- Hg5SeTe4 (I-4m2): PET-OMat-S (machine-learned potential) wavenumber of the lowest-lying optical phonon at the Brillouin zone centre (negative if imaginary) 20.37 cm-1
- Mo4N3 (R-3m): PET-MAD-S 1.6 (machine-learned potential) wavenumber of the lowest-lying optical phonon at the Brillouin zone centre (negative if imaginary) -62.43 cm-1
- Cs2RbKI4 (Cmmm): HSE06 hybrid DFT formation enthalpy -1.7 eV atom⁻¹
- GeSbS3 (R-3, no. 148): HSEsol calculated band gap E_g 0.8 eV
- HgMg2S2Se (R3m, no. 160): optB88-vdW calculated band gap E_g 0.6 eV
- HfTiNi6 (Cmmm, no. 65): HSE06 hybrid DFT wavenumber of the lowest-lying optical phonon at the Brillouin zone centre (negative if imaginary) 104.9 cm-1
- ScRuGa (P-62m, no. 189): PET-OMat-S (machine-learned potential) Hill shear modulus 48.30 GPa, Hill Young's modulus E_H 129.2 GPa, C11 202.7 GPa, C12 117.6 GPa, C13 101.1 GPa, C33 164.0 GPa
- Cs3K2AgSb2 (R-3m, no. 166): DFT-LDA Hill shear modulus 9.65 GPa, Hill Young's modulus E_H 24.69 GPa, C11 36.26 GPa, C12 13.09 GPa, C13 6.33 GPa